Calculated properties

compound & case & method & remark & result \\
\hline
bare monoclinic ZrO2(-111) & ordered monolayer of the phosphonic acid C11H25O4P (R-PO(OH)2 → RPO3H* + H*, R = 11-hydroxyundecyl, H* on a surface anion), 4.51 molecules per nm², 2 per cell & optB88-vdW on rev-vdW-DF2 geometries & not checked against measurements; a proton has passed between the heads, so the equation gives their average form & SAM formation energy per molecule vs the unfunctionalized surface and gas-phase precursor (negative if exothermic) -3.98 eV \\
clean rutile TiO₂ (110) surface & ordered monolayer of the sulfonic acid C18H38O3S (R-SO3H → RSO3* + H*, R = octadecyl, H* on a surface anion), 2-molecule cell, 5.23 molecules/nm² & optB88-vdW on rev-vdW-DF2 geometries & not checked against measurements; sensitive to the slab's thickness; not every molecule is bonded to the surface; protons moved, so the layer isn't quite the equation's product & SAM formation energy per molecule vs the unfunctionalized surface and gas-phase precursor (negative if exothermic) -3.72 eV \\
bare tetragonal SrTiO3(001), TiO2-ended & ordered monolayer of the phosphonic acid C12H27O3P (R-PO(OH)2 → RPO3H* + H*, R = dodecyl, H* on a surface anion), 1-molecule cell, 3.3 molecules/nm² & BEEF-vdW on rev-vdW-DF2 geometries & not checked against measurements & SAM formation energy per molecule vs the unfunctionalized surface and gas-phase precursor (negative if exothermic) -3.46 eV \\
bare α-Al2O3(1-102) & ordered monolayer of the thiol C12H26S (R-SH → RS* + H*, R = dodecyl, H* on a surface anion), 4.11 molecules per nm², 1 per cell & r2SCAN+rVV10 on rev-vdW-DF2 geometries & not checked against measurements & SAM formation energy per molecule vs the unfunctionalized surface and gas-phase precursor (negative if exothermic) -2.57 eV \\
bare Ni(111) & ordered monolayer of the sulfonic acid C6H6O3S (R-SO3H → RSO3* + ½ H2, R = phenyl), 3.85 molecules per nm², 2 per cell & BEEF-vdW on rev-vdW-DF2 geometries & not checked against measurements & SAM formation energy per molecule vs the unfunctionalized surface and gas-phase precursor (negative if exothermic) -0.96 eV; bare-substrate work function 5.28 eV \\
bare Al(111) & ordered monolayer of the alkyne C12H5F17 (R-C≡CH → RCC* + ½ H2, R = 1H,1H,2H,2H-perfluorodecyl), 2.42 molecules per nm², 1 per cell & r2SCAN+rVV10 on rev-vdW-DF2 geometries & not checked against measurements; a thicker slab binds a little more weakly & SAM formation energy per molecule vs the unfunctionalized surface and gas-phase precursor (negative if exothermic) -1.34 eV \\
bare Ir(111) substrate & ordered monolayer of the thiol C6H6S (R-SH → RS* + ½ H2, R = phenyl), 2-molecule cell, 5.24 molecules/nm² & r2SCAN+rVV10 on rev-vdW-DF2 geometries & not checked against measurements; a thicker slab probably binds a little more strongly & SAM formation energy per molecule vs the unfunctionalized surface and gas-phase precursor (negative if exothermic) -1.80 eV \\
clean rutile SnO₂ (110) surface & ordered monolayer of the carboxylic acid C13H26O2 (R-COOH → RCOO* + H*, R = dodecyl, H* on a surface anion), 2-molecule cell, 4.66 molecules/nm² & r2SCAN+rVV10 on rev-vdW-DF2 geometries & not checked against measurements; sensitive to the slab's thickness; not every molecule is bonded to the surface; protons moved, so the layer isn't quite the equation's product & SAM formation energy per molecule vs the unfunctionalized surface and gas-phase precursor (negative if exothermic) -3.01 eV \\
hydroxylated wurtzite ZnO(0001), with 5.6 bridging OH per nm² & ordered monolayer of the silanetriol C10H7F17O3Si (O-H* + R-Si(OH)3 → O-Si(OH)2R* + H2O, R = 1H,1H,2H,2H-perfluorodecyl), 2.22 molecules per nm², 2 per cell & optB88-vdW on rev-vdW-DF2 geometries & not checked against measurements; the polar slab has an unscreened field; the silanes aren't cross-linked; protons moved, so the layer isn't quite the equation's product; includes a rearrangement of the surface & SAM formation energy per molecule vs the unfunctionalized surface and gas-phase precursor (negative if exothermic) -2.55 eV \\
bare Au(111) substrate & ordered monolayer of the sulfonic acid C12H26O3S (R-SO3H → RSO3* + ½ H2, R = dodecyl), 1-molecule cell, 3.43 molecules/nm² & rev-vdW-DF2 & not checked against measurements; without the herringbone reconstruction & SAM formation energy per molecule vs the unfunctionalized surface and gas-phase precursor (negative if exothermic) -0.98 eV; areal reaction energy ΔE/A (uncoated surface and gas as reference, ΔE < 0 favorable) -3.4 eV/nm²; bare-substrate work function 5.46 eV \\
bare Mo(110) substrate & ordered monolayer of the thiol C7H8S (R-SH → RS* + ½ H2, R = benzyl), 1-molecule cell, 3.58 molecules/nm² & rev-vdW-DF2 & not checked against measurements & SAM formation energy per molecule vs the unfunctionalized surface and gas-phase precursor (negative if exothermic) -2.95 eV; areal reaction energy ΔE/A (uncoated surface and gas as reference, ΔE < 0 favorable) -10.6 eV/nm²; bare-substrate work function 4.84 eV \\
bare RuAl(110) & ordered monolayer of the phosphonic acid C6H2F5O3P (R-PO(OH)2 → RPO3H* + ½ H2, R = pentafluorophenyl), 3.19 molecules per nm², 2 per cell & BEEF-vdW on rev-vdW-DF2 geometries & not checked against measurements; r2SCAN+rVV10's magnetism here may be an artefact & SAM formation energy per molecule vs the unfunctionalized surface and gas-phase precursor (negative if exothermic) -1.89 eV; bare-substrate work function 4.91 eV \\
bare Pt(111) substrate & ordered monolayer of the phosphonic acid C4H11O3P (R-PO(OH)2 → RPO3H* + ½ H2, R = butyl), 1-molecule cell, 5 molecules/nm² & BEEF-vdW on rev-vdW-DF2 geometries & not checked against measurements; includes a rearrangement of the surface & SAM formation energy per molecule vs the unfunctionalized surface and gas-phase precursor (negative if exothermic) -0.41 eV \\
clean hexagonal La₂O₃(0001) slab & ordered monolayer of the carboxylic acid C13H26O2 (R-COOH → RCOO* + H*, R = dodecyl, H* on a surface anion), 2-molecule cell, 2.99 molecules/nm² & r2SCAN+rVV10 on rev-vdW-DF2 geometries & not checked against measurements; includes a rearrangement of the surface & SAM formation energy per molecule vs the unfunctionalized surface and gas-phase precursor (negative if exothermic) -2.97 eV \\
H-capped Si(110) (every first-layer Si bearing a single H) & ordered monolayer of the alkyne C6H10 (Si-H* + R-C≡CH → Si-CH=CHR*, R = butyl), 2-molecule cell, 3.19 molecules/nm² & optB88-vdW on rev-vdW-DF2 geometries & not checked against measurements & SAM formation energy per molecule vs the unfunctionalized surface and gas-phase precursor (negative if exothermic) -2.42 eV \\
clean rutile GeO₂ (110) surface & ordered monolayer of the sulfonic acid C8H18O3S (R-SO3H → RSO3* + H*, R = octyl, H* on a surface anion), 1-molecule cell, 2.8 molecules/nm² & rev-vdW-DF2 & not checked against measurements; sensitive to the slab's thickness & SAM formation energy per molecule vs the unfunctionalized surface and gas-phase precursor (negative if exothermic) -2.87 eV; areal reaction energy ΔE/A (uncoated surface and gas as reference, ΔE < 0 favorable) -8.0 eV/nm² \\